1. InGa6As7 [R3m, rhombohedral]: r2SCAN calculated direct band gap 0.487 eV